Computed values

free-standing TiO<sub>2</sub>(001) thin film (rutile, P42/mnm, 10 cation layers), 2×2 supercell, 12 H<sub>2</sub>O adsorbed on each surface per 84 Å² cell by r²SCAN+rVV10 (remark: not checked against measurements; these methods wrongly put other TiO2 phases below rutile) → ΔE vs. bulk rutile (P42/mnm) + free H<sub>2</sub>O at 0 K -223.0 meV per cation